Simulation summary

Cu monomer on a monolayer of Re strained pseudomorphically to Ru(0001) | transition-state theory on RPBE with r2SCAN+rVV10's prefactor (remark: not checked against measurements; the added element's arrangement is assumed; only a scale, as the barrier is under 3 kT) | hopping rate per path in the easiest direction at 250 °C 1.5e+11 s⁻¹ | hopping rate per path in the easiest direction at 400 °C 2.6e+11 s⁻¹
single Ru adatom on the Cu_0.75Ga_0.25 top layer of Cu(111) | transition-state theory on PBEsol with r2SCAN+rVV10's prefactor (remark: not checked against measurements; the added element's arrangement is assumed) | hopping rate per path in the easiest direction at 25 °C 2.5e+10 s⁻¹ | hopping rate per path in the easiest direction at 100 °C 6e+10 s⁻¹
a single Rh adatom on Ta(100) | transition-state theory on PBEsol with r2SCAN+rVV10's prefactor (remark: the same calculation in r2SCAN+rVV10 missed its lab check on barriers) | hopping rate per path in the easiest direction at 25 °C 9.4e-20 s⁻¹ | hopping rate per path in the easiest direction at 100 °C 2e-13 s⁻¹ | hopping rate per path in the easiest direction at 250 °C 3.2e-06 s⁻¹ | hopping rate per path in the easiest direction at 400 °C 0.031 s⁻¹
a single S adatom on Co(0001) | transition-state theory on RPBE (remark: the same calculation in r2SCAN+rVV10 missed its lab check on barriers) | hopping rate per path in the easiest direction at 25 °C 1.5e+09 s⁻¹ | hopping rate per path in the easiest direction at 100 °C 7.6e+09 s⁻¹ | hopping rate per path in the easiest direction at 250 °C 4.7e+10 s⁻¹ | hopping rate per path in the easiest direction at 400 °C 1.3e+11 s⁻¹
a single C adatom on W(110) | transition-state theory on r2SCAN+rVV10 (remark: this method missed its lab check on barriers) | hopping rate per path in the easiest direction at 25 °C 1.2e-06 s⁻¹ | hopping rate per path in the easiest direction at 100 °C 0.0076 s⁻¹ | hopping rate per path in the easiest direction at 250 °C 160 s⁻¹ | hopping rate per path in the easiest direction at 400 °C 40000 s⁻¹
single Cu adatom on the Mo_0.75Mg_0.25 top layer of Mo(110) | transition-state theory on RPBE with r2SCAN+rVV10's prefactor (remark: not checked against measurements; the added element's arrangement is assumed) | hopping rate per path in the easiest direction at 25 °C 610 s⁻¹ | hopping rate per path in the easiest direction at 100 °C 59000 s⁻¹ | hopping rate per path in the easiest direction at 250 °C 1.1e+07 s⁻¹ | hopping rate per path in the easiest direction at 400 °C 1.9e+08 s⁻¹
Ru monomer on a monolayer of Rh strained pseudomorphically to Ir(111) | transition-state theory on RPBE with r2SCAN+rVV10's prefactor (remark: not checked against measurements; the added element's arrangement is assumed) | hopping rate per path in the easiest direction at 25 °C 8.6e+08 s⁻¹ | hopping rate per path in the easiest direction at 100 °C 4.1e+09 s⁻¹ | hopping rate per path in the easiest direction at 250 °C 2.4e+10 s⁻¹ | hopping rate per path in the easiest direction at 400 °C 6.4e+10 s⁻¹